Calculated properties

compound & symmetry & system & theory & remark & result \\
\hline
trigonal BLaO5Si & P31 & N_O, site at 0.33 0.14 0.31, multiplicity 3, Wyckoff letter a & r²SCAN with HSE06 band edges & - & transition level above valence band (+1/0) 0.45 eV; transition level below conduction band (+1/0) 6.72 eV; transition level above valence band (0/-1) 1.97 eV; transition level below conduction band (0/-1) 5.20 eV \\
InAlN2 & Pmc21 & C on N's site, site 2a at 0 0.19 0.59 & HSE06 hybrid DFT & further charges may be stable & transition level above valence band (0/-1) 1.06 eV; transition level below conduction band (0/-1) 1.45 eV \\
ferroelectric orthorhombic hafnium dioxide & - & Y_Hf–Mg_Hf complex & r2SCAN meta-GGA & - & transition level above valence band (0/-1) 0.25 eV; transition level above valence band (-1/-3) 0.76 eV \\
rhombohedral NaO12P3Sn2 & R-3c & H_i & HSE06 hybrid DFT & - & transition level above valence band (+1/-1) 4.02 eV; transition level below conduction band (+1/-1) 1.35 eV \\
monoclinic lutetium orthoniobate & P2/c & Co_Nb & r²SCAN with HSE06 band edges & further charges may be stable & transition level above valence band (-2/-3) 3.45 eV; transition level below conduction band (-2/-3) 1.52 eV \\
chalcopyrite silver aluminum disulfide & - & N_S & HSE06 hybrid DFT & further charges may be stable & transition level above valence band (0/-1) 0.71 eV; transition level below conduction band (0/-1) 2.44 eV \\
tetragonal magnesium arsenide (MgAs4) & P41212 & Ge_As, crystallographic site 8b, atomic coordinates (0.07, 0.68, 0.8) & HSE06 hybrid DFT & - & transition level above valence band (0/-1) 0.07 eV; transition level below conduction band (0/-1) 1.40 eV \\
LiNbO3-type magnesium metastannate & - & substitutional vanadium on the Sn site & HSE06 hybrid DFT & - & transition level above valence band (+1/0) 2.30 eV; transition level below conduction band (+1/0) 1.85 eV; transition level above valence band (0/-1) 3.27 eV; transition level below conduction band (0/-1) 0.87 eV \\
orthorhombic barium metaniobate & C2221 & V_O, Wyckoff position 8c at (-0.0, 0.16, 0.61) & HSE06 hybrid DFT & further charges may be stable; The perfect crystal gains by a distortion that a defect or a carrier set off in another calculation, so it is probably unstable at 0 K, and these numbers are for the undistorted form & transition level above valence band (+2/+1) 4.05 eV; transition level below conduction band (+2/+1) 0.39 eV \\
orthorhombic holmium copper sulfide (HoCuS2) & Pnma & H_i & HSE06 hybrid DFT & 4f levels left out & transition level above valence band (+1/-1) 1.57 eV; transition level below conduction band (+1/-1) 1.06 eV \\
Y3GaS6 & Cmc21 & S on Ga's site & r²SCAN with HSE06 band edges & - & transition level above valence band (-1/-3) 1.98 eV; transition level below conduction band (-1/-3) 1.12 eV \\
Ag2Al2TeS3 & C2 & Si on Al's site & DD-RSH-CAM & - & transition level above valence band (+1/-1) 2.59 eV; transition level below conduction band (+1/-1) 0.52 eV \\
rutile TiO2 & P42/mnm & F on O's site next to F on O's site & HSE06 hybrid DFT & sensitive to the host's soft mode & transition level above valence band (+2/0) 3.13 eV; transition level below conduction band (+2/0) 0.26 eV \\
monoclinic BaO9TeW2 & P21 & Sb_Te & HSE06 hybrid DFT & - & transition level above valence band (+1/-1) 1.81 eV; transition level below conduction band (+1/-1) 2.80 eV \\
RuAsSe & P21 & N on Se's site, site 2a at 0.16 0.37 0.57 & HSE06 hybrid DFT & - & transition level above valence band (+1/0) 0.38 eV; transition level below conduction band (+1/0) 1.31 eV; transition level above valence band (0/-1) 0.53 eV; transition level below conduction band (0/-1) 1.16 eV \\
β-trisilicon tetranitride & - & O_i–V_Si complex & r2SCAN meta-GGA & v_Si–O_i(-4) may not be converged; the host may rearrange around v_Si–O_i(-5); v_Si–O_i(-5) may not be converged; v_Si–O_i can rearrange into a lower defect & transition level above valence band (-4/-5) 3.19 eV \\